When self-trapped holes (a peroxide at charge +2) in amorphous In-Zn oxide (In:Zn = 5:1) (mean across valence-band-edge sites, εF at the CBM, defect-free film as reference) is calculated with DFT-HSE06 (remark: a learned potential made the glass; not checked against measurements, and a related check on crystals missed), the E_form, charge state +2 is 1.84 eV.